First-principles data

Sn₂K₂Se₅ (space group No. 15), 1.5 GPa
functional: r²SCAN
largest K–ligand distance in the first coordination shell: 4.174 angstrom
volumetric strain: -5.680 %

KY2CuS4 (space group Cmcm), +1% biaxial strain in the (001) plane
functional: GGA-PBEsol
largest K–ligand distance in the first coordination shell: 3.214 angstrom
strain perpendicular to the (001) plane: -0.620 %

Ag₈LuKSb₄ (space group No. 12), 4.5 GPa
functional: GGA-PBE
largest K–ligand distance in the first coordination shell: 3.822 angstrom
volumetric strain: -7.096 %

Zr₂ScKO₆ (space group No. 38)
functional: GGA-PBEsol
largest K–ligand distance in the first coordination shell: 3.682 angstrom

Ta₂LiKO₆ (space group No. 5), +1% (010) biaxial strain
functional: GGA-PBEsol
largest K–ligand distance in the first coordination shell: 3.263 angstrom
strain perpendicular to the (010) plane: -0.672 %

KSn3P3 (space group Pnma), -1.2% uniaxial strain along [010]
functional: GGA-PBE
largest K–ligand distance in the first coordination shell: 3.448 angstrom
average Poisson strain: 0.517 %

RbKFBr (space group No. 47), 3 GPa
functional: GGA-PBEsol
largest K–ligand distance in the first coordination shell: 3.670 angstrom
volumetric strain: -10.66 %

NiK₂As₂ (space group No. 63)
functional: DFT-LDA
largest K–ligand distance in the first coordination shell: 3.916 angstrom

Nb₂TaK₃O₉ (space group No. 38), +3% (100) biaxial strain
functional: r²SCAN
largest K–ligand distance in the first coordination shell: 3.142 angstrom
strain perpendicular to the (100) plane: -1.487 %

GaLi₃K₂O₄ (space group No. 14), +0.8% (001) biaxial strain
functional: GGA-PBE
largest K–ligand distance in the first coordination shell: 3.073 angstrom
strain perpendicular to the (001) plane: -0.529 %

KAlRu2O6 (space group Imm2), -1% biaxial strain in the (001) plane
functional: r²SCAN
largest K–ligand distance in the first coordination shell: 2.546 angstrom
strain perpendicular to the (001) plane: 0.893 %

KNaNiF4 (space group Fmm2), -1% biaxial strain in the (001) plane
functional: r²SCAN
largest K–ligand distance in the first coordination shell: 2.769 angstrom
strain perpendicular to the (001) plane: 0.646 %